| Formula | Space group | System | Theory | Typical nearest-neighbour Mg–Mg separation [Å] | Typical shortest Mg–Ti distance for each Mg atom [Å] | Typical shortest Mg–Si distance for each Mg atom [Å] | Typical nearest-neighbour Ti–Ti separation [Å] | Typical shortest Ti–Si distance for each Ti atom [Å] | Typical nearest-neighbour Si–Si separation [Å] |
|---|---|---|---|---|---|---|---|---|---|
| orthorhombic titanium disilicide (TiSi2) | Fddd, No. 70 | randomly placed Mg atoms on Ti sites, 9% of Ti sites, equivalent to 2.9 per 100 total lattice sites | GGA-PBEsol | 4.52 | 3.17 | 2.61 | 3.18 | 2.54 | 2.51 |